SrMgPd₂ (R3̄m), (112̄0) surface, d_slab = 6.8 Å by DFT (r2SCAN) -> surface energy 0.9 J/m2